DFT results

the gas-phase dissociative electron attachment e⁻ + TaH2Cl3 → TaH2Cl2⁻ + Cl by CCSD(T)//ωB97X-D3(BJ) (remark: not checked against measurements) -> thermodynamic energy threshold E_thr at 0 K 2.78 eV